DFT results

formula  space group  case  theory  remark  result
O segregated to the Σ3 (112)[1-10] coherent twin STGB in body-centred cubic Mo  -  interstitial, 2.74 solute atoms per nm²  PBEsol + Landauer transport  the same calculation in r2SCAN missed its lab check on pure metals' clean boundaries; may not be converged  change in specific resistance relative to the clean grain boundary 0.166 fΩ m²; specific resistance (resistance × area) 0.815 fΩ m²; mean probability of electron backscattering at the interface 50.2 %; ballistic Landauer conductance per unit area 0.6164 ×10¹⁵ S/m²
gas-phase DEA reaction SbBr<sub>2</sub>(NH<sub>2</sub>) + e⁻ → SbBr(NH<sub>2</sub>) + Br⁻  -  -  r2SCAN-D4//ωB97X-D3(BJ)  not checked against measurements  thermodynamic threshold (T = 0 K) -0.40 eV
a-HfO<sub>2</sub> (6.7 OH/nm²)  -  HfCl4 adsorbed on a full inhibitor layer of aniline (bound by aniline + OH* → C6H6N* + H2O; 4.2 per nm²), less one molecule per cell,, 1.19 nm² cell, gas at 10 Pa  transition-state theory on ωB97M-V//r2SCAN+rVV10  not checked against measurements; it binds more strongly between the inhibitors; one patch of a glass that a learned potential made; rates may be too high at low temperature; with estimated vibrations  lg θ<sub>eq</sub> for molecular adsorption at 250 °C, with no reactions considered -5.5
V_O defect in the interface region of a-Al<sub>2</sub>O<sub>3</sub> on a-In<sub>3</sub>GaZn<sub>2</sub>O<sub>8</sub>  -  1.1 Å into the amorphous In3GaZn2O8 from interface 1, at a site bonded to 1 Ga + 1 In + 1 Zn  HISS  one site in one model; shallow levels aren't counted; a lower structure may be missing  stable charge q between the valence and conduction band edges of a-In<sub>3</sub>GaZn<sub>2</sub>O<sub>8</sub> 2 e
α-quartz SiO2  P3221  N on O's site, charge 0, spin 1/2, about C1 symmetry, nucleus: O with 2 Si at 1.61 Å, 2.66 Å from the atom with the most spin  r2SCAN on HSE06 geometries  -  ¹⁷O NQCC -4.92 MHz; integrated spin magnetization in the atom's Voronoi volume 0.031 electrons
CoSi  P2<sub>1</sub>3  freestanding (111) thin film (t = 0.76 nm), 12 atomic layers, unlike faces with the top one Co-terminated and cut 0.71 Å above the next Si layer, 300 K, current along [1-21]  r²SCAN  not checked against measurements; magnetic here, unlike the bulk, perhaps spuriously; functionals differ widely on its moments  ballistic Landauer conductance per width 1.77 G₀/nm; Sharvin conductance per unit area 0.181 ×10¹⁵ S/m²; per-area ballistic conductance ratio (G/A)/(G/A)_bulk 2.72; electrical conductivity normalized to the bulk value for the same constant relaxation time 3.61; majority-spin ballistic conductance fraction G<sub>maj</sub>/(G<sub>maj</sub> + G<sub>min</sub>) 59 %
an isolated pair of neutral S and Ta atoms  -  lowest electronic state found, relative to the separate atoms  scalar-relativistic Hartree-Fock  not checked against measurements; lacks spin-orbit coupling, which matters here  E<sub>int</sub> at R = 0.9 Å 203.9 eV; E<sub>int</sub> at R = 1 Å 129.6 eV; E<sub>int</sub> at R = 1.1 Å 83.36 eV; E<sub>int</sub> at R = 1.2 Å 54.04 eV; E<sub>int</sub> at R = 1.3 Å 35.31 eV; E<sub>int</sub> at R = 1.4 Å 21.89 eV
amorphous indium gallium zinc oxide with an atomic ratio of In:Ga:Zn = 2:1:3  -  Ga atom (neighbours O at 1.86, 1.91, 1.96, 1.99 and 2.02 Å; nearest metal Ga at 2.94 Å), defect-free, quenched sample 1  r2SCAN ΔSCF  not checked against measurements; a learned potential made the glass  Ga 2p core-level binding energy shift relative to the Ga average in the defect-free film 0.03 eV
gaseous Zr(MeCp)2Me(OMe)⁻  -  doublet, anion of: methoxo(methyl)bis(methylcyclopentadienyl)zirconium  ωB97X-D3(BJ)  the ion is at best metastable  lowest Hirshfeld spin population on one methylcyclopentadienyl ligand 0.17; highest Hirshfeld spin population on one methylcyclopentadienyl ligand 0.18; sum of Hirshfeld atomic spin populations over the methyl ligand 0.04; Hirshfeld spin on the OMe ligand 0.05
gas-phase dissociative electron attachment e⁻ + tBuOH → (CH3)2COH + CH3⁻  -  parent molecule: tert-butanol  CCSD(T)//ωB97X-D3(BJ)  not checked against measurements  thermodynamic threshold (T = 0 K) 3.60 eV
the reaction (CH3)3CN* → CH3C(CH2)(CH3)N* + H* on Si-terminated tetragonal MoSi2(112) precovered with 7.3 N per nm²  -  1.24 nm² cell  r2SCAN+rVV10//rev-vdW-DF2  the same calculation in rev-vdW-DF2 missed its lab check on clean surfaces' barriers; the layer has a lower arrangement that the search missed; the surface itself rearranges; may include a further rebuilding of the surface  transition-state destabilization relative to the clean surface, both energies referenced to the gas (positive = less stable) -0.08 eV
amorphous Al2O3 with 7.2 OH per nm²  -  tetrakis(dimethylamido)hafnium adsorbed on a full inhibitor layer of acetic acid (bound by AcOH + OH* → C2H3O2* + H2O; 5.4 per nm²), less one molecule per cell,, 1.11 nm² cell, gas at 10 Pa  transition-state theory on HSE06-D3(BJ)//r2SCAN+rVV10  not checked against measurements; one patch of a glass that a learned potential made; the reference layer relaxed to a lower form; the slab has a lower form; with estimated vibrations  lg θ<sub>eq</sub> for molecular adsorption at 250 °C, with no reactions considered -10.0
(0001) face of beta-Si<sub>3</sub>N<sub>4</sub> carrying 6.0 OH and 6.0 NH groups per square nanometer  -  etch step (*N)2(*NH)SiF + HF(g) + H2O(g) → (*N)2SiF2···*NH2 + H2O(g) (HF adding across the Si-N back bond (to *NH), with H2O as the proton's relay), 1.50 nm² cell  r2SCAN+rVV10  the surface is metastable, as it has a lower form; charges from the smooth valence density  QTAIM charge of the reacting Si atom in the transition state 3.18 e; QTAIM charge of the reacting N atom in the transition state -1.92 e; QTAIM charge of the reacting F atom in the transition state -0.85 e; QTAIM charge of the reacting O atom in the transition state -1.28 e
Os  P63/mmc  Co migration by the vacancy mechanism, on Os's site, paired with a vacancy of Os  r²SCAN  not checked against measurements  migration energy in the (001) plane 2.84 eV; upper bound on the barrier to 3D long-range migration, E<sub>m</sub> 2.88 eV; E<sub>saddle</sub>,max (solute hops) − E<sub>min</sub> (solute–vacancy pair) 1.59 eV; E<sub>b</sub>(solute–vacancy), with E<sub>b</sub> > 0 for attraction 0.13 eV
diffusion of the interstitial H along the Σ3 (111)[1-10] symmetric tilt grain boundary in CsCl-type RuAl  -  -  RPBE  not checked against measurements  E<sub>segr</sub> vs the same defect in bulk RuAl (<0 = bound) -0.06 eV
the reactant complex of the gas-phase reaction Al(CH3CH(CH3)O)(CH3)2 + cyclo[OSiH2OSiH2OSiH2OSiH2] → Al(OSiH2OSiH2OSiH2OSiH2OCH(CH3)2)(CH3)2  -  singlet; second reactant: a molecular model of a siloxane ring of four Si; surface modeled: silica  ωB97X-D3(BJ)  -  entropy relative to the separated reactants at 298 K and 1 bar -234.1 J/(mol K); Hirshfeld charge of the first reactant fragment -0.16 e